{"compound": "Fm-3m Al(100) on R-3 In6WO12(11-20), fit 2", "method": "r²SCAN+rVV10 with HSE06 band edges", "remark": "this method failed a lab check: a barrier's change between two metals on one substrate", "electron Schottky barrier [eV]": 0.118, "hole Schottky barrier [eV]": 3.60}
{"compound": "bcc Ta (111)/cubic SrF2 (111)", "method": "r²SCAN+rVV10 with HSE06 band edges", "remark": "this method failed a lab check: a barrier's change between two metals on one substrate", "electron Schottky barrier [eV]": 1.78, "hole Schottky barrier [eV]": 7.30}
{"compound": "hcp Os (0001)/rock-salt LiH (100), coincidence cell 2", "method": "r²SCAN+rVV10 with HSE06 band edges", "remark": "this method failed a lab check: a barrier's change between two metals on one substrate", "electron Schottky barrier [eV]": -0.0517, "hole Schottky barrier [eV]": 4.01}
{"compound": "Im-3m Ta(100) on I41/a CaZnF4(001)", "method": "r²SCAN+rVV10 with HSE06 band edges", "remark": "this method failed a lab check: a barrier's change between two metals on one substrate", "electron Schottky barrier [eV]": 1.23, "hole Schottky barrier [eV]": 6.60}
{"compound": "β-W (100)/hexagonal AlN (10-10)", "method": "r²SCAN+rVV10 with HSE06 band edges", "remark": "this method failed a lab check: a barrier's change between two metals on one substrate", "electron Schottky barrier [eV]": 2.51, "hole Schottky barrier [eV]": 3.13}
{"compound": "orthorhombic NiSi (001)/orthorhombic Pb3O4 (100)", "method": "r²SCAN+rVV10 with HSE06 band edges", "remark": "this method failed a lab check: a barrier's change between two metals on one substrate", "electron Schottky barrier [eV]": 0.0126, "hole Schottky barrier [eV]": 1.73}
{"compound": "cubic ZrMo2 (111)/trigonal Nd2O2S (0001)", "method": "r²SCAN+rVV10 with HSE06 band edges", "remark": "this method failed a lab check: a barrier's change between two metals on one substrate; 4f levels left out", "electron Schottky barrier [eV]": 0.982, "hole Schottky barrier [eV]": 2.91}
{"compound": "Im-3m Mo(110) on Pm-3m KHgF3(110)", "method": "r²SCAN+rVV10 with HSE06 band edges", "remark": "this method failed a lab check: a barrier's change between two metals on one substrate", "electron Schottky barrier [eV]": -0.109, "hole Schottky barrier [eV]": 2.28}